* substrate-free film of 6 cation layers cut parallel to (0001) from a wurtzite-type GaN crystal (P63mc), (2×2) cell, OH⁻(ads) on the (+) face, H⁺(ads) on the (−) face, 4 of each per 35 Å²: r2SCAN+rVV10 (remark: not checked against measurements; the relaxation didn't fully converge; includes the effect of the field from its faces' net charge) half the slab's total excess 2D stress along the 6.37 Å lattice vector (tensile positive) 2.65 N/m, surface excess stress per side of the slab, at right angles to the 6.37 Å cell axis (negative if compressive) 2.52 N/m, absolute excess shear stress per surface along the 6.37 Å lattice vector 0.01 N/m